{"compound": "tetragonal TiNb2Pd", "space_group": "P4mm", "method": "r2SCAN", "σ_abs/V for a small spherical nanoparticle in water at λ = 400–700 nm [μm²/μm³]": 13, "σ_abs/V for a small spherical nanoparticle in water at λ = 700–1350 nm [μm²/μm³]": 3.2}
{"compound": "cubic ZrFe4Cu", "space_group": "F-43m", "method": "r2SCAN", "σ_abs/V for a small spherical nanoparticle in water at λ = 400–700 nm [μm²/μm³]": 16, "σ_abs/V for a small spherical nanoparticle in water at λ = 700–1350 nm [μm²/μm³]": 4.0}
{"compound": "orthorhombic Cu6Zn5", "space_group": "Immm", "method": "r2SCAN", "σ_abs/V for a small spherical nanoparticle in water at λ = 400–700 nm [μm²/μm³]": 20, "σ_abs/V for a small spherical nanoparticle in water at λ = 700–1350 nm [μm²/μm³]": 2.0}
{"compound": "hexagonal Zr5CuSn3", "space_group": "P63/mcm", "method": "r2SCAN", "σ_abs/V for a small spherical nanoparticle in water at λ = 400–700 nm [μm²/μm³]": 14, "σ_abs/V for a small spherical nanoparticle in water at λ = 700–1350 nm [μm²/μm³]": 6.2}